DFT results

Within transition-state theory on rev-vdW-DF2//r2SCAN+rVV10, bis(2,4-dimethylpentadienyl)ruthenium adsorbed on clean (110) surface of molybdenum (cell footprint 1.12 nm², gas pressure set to 10 Pa) (remark: this method missed its lab check on desorption; the adsorbed molecule has a nearly broken bond) is found to have a log10 of the equilibrium site occupancy (fraction of sites) by the intact molecule at 250 °C, neglecting reactions of 0.0.

HfCl4 adsorbed on a full inhibitor layer of CF3COOH (bound by CF3COOH + NH2* → C2O2F3* + NH3; 3.4 per nm²), less one molecule per cell, on amorphous Si3N4 surface with 4.3 NH2 nm⁻² and 4.3 NH nm⁻² (cell footprint 1.16 nm², gas pressure set to 10 Pa) was studied in transition-state theory on r2SCAN+rVV10 (remark: not checked against measurements; one patch of a glass that a learned potential made; the slab has a lower form; with estimated vibrations), where its log10 of the equilibrium site occupancy (fraction of sites) by the intact molecule at 250 °C, neglecting reactions equals -3.9.

SiHCl3 adsorbed on amorphous SiO2 surface bearing 4.1 OH groups per nm² (cell footprint 1.45 nm², gas pressure set to 10 Pa) was studied in transition-state theory on rev-vdW-DF2//r2SCAN+rVV10 (remark: not checked against measurements; one patch of a glass that a learned potential made; the slab has a lower form), where its log10 of the equilibrium site occupancy (fraction of sites) by the intact molecule at 250 °C, neglecting reactions equals -7.2.

Within transition-state theory on rev-vdW-DF2//r2SCAN+rVV10, methoxo(methyl)bis(methylcyclopentadienyl)hafnium adsorbed on a full inhibitor layer of (dimethylamino)trimethylsilane (bound by SiMe3(NMe2) + H* → SiC3H9* + C2H7N; 2.5 per nm²), less one molecule per cell, on amorphous HfO2 surface bearing 6.7 OH groups per nm² (cell footprint 1.19 nm², gas pressure set to 10 Pa) (remark: not checked against measurements; one patch of a glass that a learned potential made; with estimated vibrations) is found to have a log10 of the equilibrium site occupancy (fraction of sites) by the intact molecule at 250 °C, neglecting reactions of -6.6.

(1-ethyl-1,4-cyclohexadiene)(ethylbenzene)ruthenium adsorbed on a full inhibitor layer of bis(dimethylamino)dimethylsilane (bound by SiMe2(NMe2)2 → SiC4H12N* + C2H6N*; 1.1 per nm²) on pristine TiN(100) (cell footprint 1.78 nm², gas pressure set to 10 Pa) was studied in transition-state theory on rev-vdW-DF2//r2SCAN+rVV10 (remark: not checked against measurements; its electronic state is in doubt; with estimated vibrations), where its log10 of the equilibrium site occupancy (fraction of sites) by the intact molecule at 250 °C, neglecting reactions equals -9.5.

Mo(CO)6 adsorbed on a full inhibitor layer of hexanethiol (bound by HexSH + OH* → C6H13S* + H2O; 4.5 per nm²) on amorphous Al2O3 surface bearing 7.2 OH groups per nm² (cell footprint 1.11 nm², gas pressure set to 10 Pa) was studied in transition-state theory on optB88-vdW//r2SCAN+rVV10 (remark: not checked against measurements; one patch of a glass that a learned potential made; the slab has a lower form; with estimated vibrations), where its log10 of the equilibrium site occupancy (fraction of sites) by the intact molecule at 250 °C, neglecting reactions equals -7.3.

Bis(ethylcyclopentadienyl)ruthenium adsorbed on a full inhibitor layer of ethanol (bound by EtOH → C2H5O* + ½ H2; 4.7 per nm²), less one molecule per cell, on clean (111) surface of copper (cell footprint 1.48 nm², gas pressure set to 10 Pa) was studied in transition-state theory on optB88-vdW//r2SCAN+rVV10 (remark: not checked against measurements; with estimated vibrations), where its log10 of the equilibrium site occupancy (fraction of sites) by the intact molecule at 250 °C, neglecting reactions equals -6.2.

Within transition-state theory on r2SCAN+rVV10, MoF6 adsorbed on a full inhibitor layer of trimethoxy(propyl)silane (bound by Si(nPr)(OMe)3 → SiC5H13O2* + CH2O* + ½ H2; 2.0 per nm²) on clean (110) surface of tungsten (cell footprint 1.48 nm², gas pressure set to 10 Pa) (remark: not checked against measurements; the adsorbed precursor is ionized, so this holds only at about one per cell; with estimated vibrations) is found to have a log10 of the equilibrium site occupancy (fraction of sites) by the intact molecule at 400 °C, neglecting reactions of 0.0.

MoCl5 adsorbed on a full inhibitor layer of acetylacetone (enol) (bound by Hacac + OH* → C5H7O2* + H2O; 2.0 per nm²), less one molecule per cell, on amorphous TiO2 surface bearing 4.1 OH groups per nm² (cell footprint 1.46 nm², gas pressure set to 10 Pa) was studied in transition-state theory on rev-vdW-DF2//r2SCAN+rVV10 (remark: not checked against measurements; one patch of a glass that a learned potential made; with estimated vibrations), where its log10 of the equilibrium site occupancy (fraction of sites) by the intact molecule at 400 °C, neglecting reactions equals -5.9.

Within transition-state theory on optB88-vdW//r2SCAN+rVV10, RuO4 adsorbed on a full inhibitor layer of thiophene (bound by thiophene → C4H4S*; 2.5 per nm²) on clean (0001) surface of ruthenium (cell footprint 1.57 nm², gas pressure set to 10 Pa) (remark: not checked against measurements; with estimated vibrations) is found to have a log10 of the equilibrium site occupancy (fraction of sites) by the intact molecule at 250 °C, neglecting reactions of 0.0.

Within transition-state theory on ωB97M-V//r2SCAN+rVV10, H2O adsorbed on a full inhibitor layer of butanethiol (bound by BuSH + OH* → C4H9S* + H2O; 4.1 per nm²) on amorphous WO3 with 4.1 OH/nm² (model of the native oxide on W) (cell footprint 1.46 nm², gas pressure set to 10 Pa) (remark: r2SCAN+rVV10 missed its lab check on layers' densities and losses; one patch of a glass that a learned potential made) is found to have a log10 of the equilibrium site occupancy (fraction of sites) by the intact molecule at 250 °C, neglecting reactions of -6.7.

Bis(cyclopentadienyl)ruthenium adsorbed on Si(100)-(2×1), with one H on each dimer atom (1.18 nm² cell, gas at 10 Pa) was studied in transition-state theory on ωB97M-V//r2SCAN+rVV10 (remark: not checked against measurements), where its log10 of the equilibrium site occupancy (fraction of sites) by the intact molecule at 250 °C, neglecting reactions equals -6.7.